Calculated properties

Q: What does LAK on r2SCAN geometries give for an O atom (bonded to 1 In, 1 Ga and 1 Zn; 2.03 Å from the defect) at interstitial H (charge +1; as a hydroxyl; nearest metals Zn at 2.3 Å, Zn at 2.6 Å, In at 2.7 Å, Ga at 2.7 Å and Zn at 2.7 Å) in amorphous InGaZnO4 quenched at 270 K/ps (remark: such values missed their lab check; a learned potential made the glass)?
A: The ¹⁷O QCC (C_Q) is 5.19 MHz.

Task: estimate the HSE result for a Cl interstitial defect in LiNbO3-type LiTaO3 (with the pure elements as reservoirs) (remark: a lower state may be missing; the guest may have taken a host atom's site; an unsure finite-size correction; not checked against measurements).
Answer: formation energy (charge +5, Fermi level at VBM) -4.82 eV

Task: estimate the PBEsol ΔSCF on r2SCAN geometries result for the complex formed by Ti-site Ga and a H interstitial defect in rutile (TiO2) (charge 0, atom: O with 1 H at 0.98 Å, 1 Ga at 2.03 Å and 2 Ti at 2.13 to 2.14 Å, 1.0 Å from the defect) (remark: such values missed their lab check).
Answer: O 1s binding energy shift with respect to the pristine bulk 1.63 eV

Task: estimate the r²SCAN result for the recoil ejection of O from the surface of initially bare cubic TaN(100), then modified (N replaced by O: 5.2 per nm²) (kick along the outward normal to the O atom, which has 2 O-Ta bonds to the surface and is outermost, 0.77 nm² cell at 0 K) (remark: not checked against measurements; r2SCAN probably overstates the slab's magnetism).
Answer: frozen-geometry removal energy E_rem of neutral O 8.25 eV

Q: What does HSE06 on r2SCAN+rVV10 geometries give for layered hexagonal (held flat) GaN with Mg on 16.7% of the cation sites and Ti on 16.7% of the cation sites (clamped to the wurtzite phase's (0001) plane at 0% biaxial strain, one quasi-random Ga32Mg8Ti8N48 cell) (remark: this method missed its lab check)?
A: The theoretical energy band gap (counting any defect levels) is 2.2 eV.

Q: What does rev-vdW-DF2 give for a bilayer of GaSe-type Ga2SSe (S-Ga-Ga-Se from the bottom) on GaSe in AbbA CbbC stacking (sites lettered from the bottom, anions in capitals, strained to a common lattice) (remark: not checked against measurements; sensitive to the choice of valence shells)?
A: The total energy relative to AbbA BaaB stacking is -3.74 meV per unit cell and the vdW gap d_vdW (atomic plane to atomic plane) is 3.121 Å.

Q: What does HSE06 ΔSCF on r2SCAN geometries give for Ga on Si's site next to P on Si's site in 4H-SiC in P63mc (4H polytype, charge 0, on the Si site with 4 C at 1.89 to 1.90 Å and the Si site with 4 C at 1.88 to 1.89 Å, atom: Ga with 4 C at 1.99 to 2.03 Å, part of the defect) (remark: such values missed their lab check, which had only other elements)?
A: The Ga 2p XPS chemical shift vs. Ga on the Si site (q = -1) is 0.48 eV.

Task: estimate the binary-encounter-Bethe (BEB) theory on G0W0 levels//ωB97X-D3(BJ) result for gaseous SiEt(OMe)3 (name: ethyltrimethoxysilane) (remark: not checked against measurements).
Answer: σ_ion (total, electron impact, 12 eV) 0.381 Å², σ_ion (total, electron impact, 15 eV) 2.26 Å², σ_ion (total, electron impact, 20 eV) 7.12 Å², σ_ion (total, electron impact, 30 eV) 14.7 Å², σ_ion (total, electron impact, 50 eV) 21.3 Å² and σ_ion (total, electron impact, 70 eV) 23.0 Å²

Q: What does optB88-vdW//rev-vdW-DF2 give for Ru(dmbd)(CO)3* → Ru(CH3C(CH2)C(CH2)CH2)(CO)3* + H* on Ru(10-15) with 5.9 CO nm⁻² preadsorbed (1.69 nm² cell, dmbd: 2,3-dimethylbutadiene) (remark: the same calculation in rev-vdW-DF2 missed its lab check on clean surfaces' barriers)?
A: The E_TS − E_IS, with the adsorbed reactant as initial state is 0.39 eV.

Q: What does DD-PBE0 give for an H-occupied O vacancy in amorphous In-Sn oxide with In:Sn = 5:1 (remark: a learned potential made the glass; not checked against measurements; leaves out levels buried in the valence band; some of its traps are shallow in r2SCAN, and may ionise in a larger cell)?
A: The standard deviation among sites of the filled Kohn-Sham defect level, charge state -1 is 0.24 eV.

Q: What does r2SCAN+rVV10 give for a top Mn atom (originally bonded to 5 Cl) carrying 1 OH (the surface has 1 Cl fewer) on MnCl2(10-14) (1.58 nm² cell)?
A: The Bader charge q of the manganese atom is 1.44 e, the total ligand charge from Bader analysis is -0.73 e, the displacement of the Mn atom away from the surface is -0.23 Å, the minimum Mn-surface bond length is 2.42 Å and the residual coordination number of the Mn atom to the surface is 4.

Q: What does optB86b-vdW on r2SCAN geometries give for Co migration by the vacancy mechanism in MoSi2 in I4/mmm (on Si's site, paired with a vacancy of Si) (remark: not checked against measurements; may not be converged with the cell's size; a lower resting form in this method isn't counted)?
A: The binding energy of the solute–vacancy pair (positive values mean binding) is -0.02 eV.

Q: What does r²SCAN give for an O atom (bonded to 1 In and 2 Zn; 2.53 Å from the defect) at an O vacancy (charge +2; the missing O was bonded to 2 In and 2 Zn; nearest metals Zn at 2.3 Å, In at 2.3 Å, In at 2.3 Å, Zn at 2.8 Å and Zn at 3.2 Å) in In-Ga-Zn oxide (amorphous, 1:1:2 metal atomic ratio) (remark: such values missed their lab check; a learned potential made the glass)?
A: The ¹⁷O QCC (C_Q) is -3.92 MHz and the quadrupolar asymmetry is 0.40.

Q: What does r2SCAN ΔSCF on r2SCAN+rVV10 geometries give for an O atom (bonded to H and C, and to In of the surface; donating an H bond to O) of intact adsorbed EtOH on C-type (bixbyite) In2O3(111) without adsorbates (coverage 0.56 per nm²)?
A: The E_B(O 1s) (adsorbate-free surface E_vac = 0, calibrated to one experimental line) is 538.06 eV, the O 1s core-level shift with respect to the substrate line is 3.12 eV, the ΔBE_initial(O 1s) vs. substrate peak is 1.43 eV and the final-state contribution to the O 1s core-level shift relative to the substrate peak is 1.69 eV.

Q: What does harmonic transition-state theory on RPBE//rev-vdW-DF2 give for the reaction Ni(CH2CHCH2)(Cp)* → Ni(CH2CHCH)(Cp)* + H* on Al/Ni-terminated NiAl(110) precovered with 2.1 CH3CH(CH2)CH3 per nm² (0.94 nm² cell) (remark: may be too fast, as any rise to the separated fragments isn't counted)?
A: The log10 γ (reaction probability per gas-phase collision with the surface, no blocking by the layer, 300 °C) is -22.7.

Q: What does r2SCAN+rVV10//rev-vdW-DF2 give for CHCHN/CoSi2(110) with mixed Co/Si termination (remark: the same calculation in rev-vdW-DF2 missed its lab check)?
A: The formation energy w.r.t. CH4(g) + NH3(g) + H2(g) is 2.09 eV.

Q: What does rev-vdW-DF2//r2SCAN+rVV10 give for tetragonal SrTiO3(001), SrO-ended, hydroxylated and restructured, bearing OH bridged between two Sr as well as lattice OH, with 3.3 HF nm⁻² adsorbed (1.21 nm² cell)?
A: The vacuum level shift relative to the unmodified surface, referenced to the electrostatic potential deep in the slab is 0.57 eV.

Q: What does r2SCAN with HSE06 band edges give for Na on Mg's site in MgZn7Se8 in F-43m (an ordered alloy) (remark: a further charge may be stable; this method missed its lab check)?
A: The most positive thermodynamically stable charge state is 0.00 e and the lowest thermodynamically stable charge state is -1 e.

Task: estimate the HISS result for nitrogen on the oxygen site with added fluorine near the interface of a-HfO2 on a-In2O3 (5.5 Å into the amorphous In2O3 from interface 1) (remark: one site in one model; includes a wider rearrangement of the stack; an unsure charge correction; not checked against measurements).
Answer: binding energy E_b referenced to an isolated F atom, positive for a bound state, with the defect charge unchanged at +4 3.96 eV

Q: What does rev-vdW-DF2//r2SCAN+rVV10 give for the etch reaction InF3(s) + THF(g) → InF3(THF)(g) of periodic bulk crystal of InF3 in R-3c (remark: only r2SCAN+rVV10 has a lab check's verdict)?
A: The overall reaction energy per removed atom is 1.72 eV.

Q: What does r²SCAN give for an In atom (bonded to 6 O; 2.58 Å from the defect) at an O vacancy (charge +2; the missing O was bonded to 3 In and 1 Ga; nearest metals Ga at 1.8 Å, In at 2.1 Å, In at 2.1 Å, In at 2.6 Å and Ga at 3.8 Å) in a-InGaO (In:Ga = 2:1) (remark: such values missed their lab check, which had only other elements; a learned potential made the glass; includes a lasting rearrangement of the glass)?
A: The C_Q (e²qQ/h) of ¹¹⁵In is -73 MHz and the quadrupolar asymmetry is 0.50.

Q: What does r2SCAN+rVV10 give for (0001)-oriented wurtzite Al0.67Sc0.33N between shorted (110)-oriented tungsten electrodes (8 cation planes thick, ordered alloy with zigzag chains of the rarer cation, bcc W strained to fit the film, abrupt single-domain model, with 2/3 N added for each outermost cation at its top interface) (remark: not checked against measurements; an electrode reconstructed; such voltages were far off in lab checks, mostly with the wrong sign)?
A: The built-in voltage (Φ_Bn,top − Φ_Bn,bottom)/q at D = 0 is 0.77 V.

Task: estimate the HSE result for Y on Zr's site in HfZrO4 in Pc (polar orthorhombic phase, Hf and Zr in alternate (001) planes, charge +1, spin 1, about C1 symmetry, nucleus: O with 2 Hf at 2.11 to 2.15 Å, 1 O at 2.34 Å and 1 Y at 2.39 Å, 2.95 Å from the atom with the most spin) (remark: a lower, rearranged state exists).
Answer: isotropic ¹⁷O hyperfine constant A_iso -25.9 MHz, A_dip(¹⁷O) (A∥ = A_iso + 2A_dip) -48.3 MHz, quadrupolar coupling constant χ of oxygen-17 -10.4 MHz, η_EFG 0.13, Voronoi spin population of the atom 0.619 electrons and net s-electron spin within the atom's projector augmented-wave sphere 0.011 electrons

Q: What does HSE give for a C atom (bonded to 3 C at 1.56 to 1.57 Å; 0.5 Å from the defect's centre; 3.4 Å into the 4H-SiC from the interface) at a Si vacancy (charge +1; spin moment 1 μB; 3.8 Å into the 4H-SiC from the interface) in a stack of SiO2 film on (11-20)-oriented 4H-SiC (remark: one small model of the interface; atoms move off their sites)?
A: The q_IAO(C) in the ground state is -0.04 e.

Q: What does DFT-LDA give for RP-phase Sr5Ti4O13 with 4 Ca_Sr per 2 f.u. (lowest arrangement found, stress-free, space group C2221, the ideal Ruddlesden-Popper cell's axes a ≤ b) (remark: not checked against measurements)?
A: The lattice constant a is 3.852 Å, the b is 3.852 Å, the c-axis lattice constant is 34.357 Å, the V/Z is 254.85 Å^3, the mean angle subtended at a shared anion by adjacent octahedral cations is 169.9 degrees and the largest deviation of α, β or γ from 90° is 0.3 degrees.

Task: estimate the binary-encounter-Bethe (BEB) theory on Hartree-Fock orbitals with an ωB97M-V threshold result for gaseous Se(tBu)2 (name: bis(tert-butyl)selenium) (remark: not checked against measurements).
Answer: σ_ion (total, electron impact, 50 eV) 24.4 Å², σ_ion (total, electron impact, 70 eV) 25.6 Å², σ_ion (total, electron impact, 100 eV) 24.7 Å², σ_ion (total, electron impact, 200 eV) 19.2 Å², σ_ion (total, electron impact, 500 eV) 11.1 Å² and σ_ion (total, electron impact, 1000 eV) 6.69 Å²

Task: estimate the LAK on r2SCAN geometries result for an O atom (bonded to 3 Ga; 3.05 Å from the defect) at an O vacancy holding one H (charge -1; as H on metal; the missing O was bonded to 3 Ga; nearest metals Ga at 1.7 Å, Ga at 1.7 Å, Ga at 2.0 Å, Ga at 3.3 Å and Ga at 3.3 Å) in am-Ga2O3 (remark: such values missed their lab check; a learned potential made the glass; metals trap two of the electrons).
Answer: ¹⁷O QCC (C_Q) 6.00 MHz

Task: estimate the GGA-PBEsol result for randomly placed In atoms on Mo sites in Mo in No. 229 (3.0 per 100 lattice sites).
Answer: minimum interatomic distance r_min for In-In pairs 2.79 Å, d_min(In–Mo) 2.74 Å and minimum interatomic distance r_min for Mo-Mo pairs 2.57 Å

Task: estimate the HSE result for V_N near the Si3N4/Si(111) interface (3.2 Å into the amorphous Si3N4 from interface 1, at a site bonded to 3 Si) (remark: one site in one model).
Answer: net spin magnetic moment in charge state 0 1 μB, minimum silicon–silicon separation across the vacancy in the 0 charge state 2.53 Å and Hirshfeld spin moment of the Si atom carrying the most spin, charge state 0 0.41 μB

Q: What does r2SCAN+rVV10//rev-vdW-DF2 give for the reaction MoH2(Cp)* → MoH2* + (Cp)* on Si-terminated Mo5Si3(110) (remark: this method puts whole depositions too far uphill)?
A: The reaction energy at infinite separation of the adsorbed species is 2.28 eV.

Task: estimate the RPBE//r2SCAN+rVV10 result for the reaction SiH2Br2(g) → SiH2Br* + Br* (dissociative adsorption) at neighbouring atoms of two dimers in one row (bare Si and bare Si) on H/Si(001)-(2×1), H-covered everywhere but the reaction site (2.36 nm² cell) (remark: not checked against measurements).
Answer: adsorption energy of the reactant before it reacts (negative values mean binding) 0.11 eV and energy of the product relative to the separated reactants -1.97 eV

Q: What does GGA-PBEsol give for the polar o-phase of ZrO2 (Pca2₁) ((011) film at -3% biaxial strain, uniform polarization reversal with oxygen crossing the cation planes, through Pbcm) (remark: not checked against measurements)?
A: The ΔE_sw (switching barrier) is 121.6 meV per formula unit and the spontaneous polarisation along c, taken as half the switched charge is 64.6 μC cm⁻².